Crystal	Symmetry	Case	Functional	Remark	Result
LuZr5Ge4	Amm2	-	r2SCAN meta-GGA	-	net magnetization 0.12 μ_B/atom
CaTi2SnO6	Pmn21	-	HSE06 hybrid DFT	-	heat of formation -2.75 eV/atom
strontium zinc molybdenum oxide Sr₂ZnMoO₆	#14	carriers: electrons	HSE06 hybrid DFT	-	minimum vertical separation between the two lowest conduction bands near the CBM (HSE06, up to 5 eV) 0.00 eV
ordered SrTe₀.₅S₀.₅	#123	-	r²SCAN+rVV10	-	heat of formation -2.16 eV/atom
zirconium lead carbide Zr₄PbC₃	#166	-	r2SCAN meta-GGA	-	density ρ 7.95 g/cm³; ΔE vs. competing phases 22 meV atom⁻¹; cohesive energy per atom 6.95 eV/atom; D(EF) 0.31 per eV per atom
MgHgTe2	R3m	-	r2SCAN meta-GGA	-	heat of formation -0.62 eV/atom
ordered Sr₀.₈Ca₀.₂O	#87	-	r²SCAN+rVV10	-	density ρ 4.79 g/cm³; ΔE vs. competing phases 20 meV atom⁻¹; cohesive energy per atom 5.49 eV/atom
yttrium cadmium sulfide Y₄CdS₂	#63	(0 1 1) slab	r²SCAN+rVV10	-	specific surface energy 1.24 J/m²
In5As3Se3	Pmm2	(110) surface	r2SCAN meta-GGA	on (110), next to In and Se	r2SCAN energy of H₂ fragments coadsorbed on neighboring sites 0.12 eV
YMgAu intermetallic	#189	(11-20) slab	r2SCAN meta-GGA	-	r2SCAN energy change on adsorption of CH₄ without dissociation -0.13 eV
ZrPdIn₂ intermetallic	#63	hydrogen interstitial (Hᵢ)	r2SCAN meta-GGA	in a cell of 16 atoms	binding energy Eb of one inserted H atom 0.06 eV; ΔV_rel(H_i) 1.7 Å^3
NiSi2P3	Imm2	(100) surface, no spin	r2SCAN meta-GGA	-	work function 5.32 eV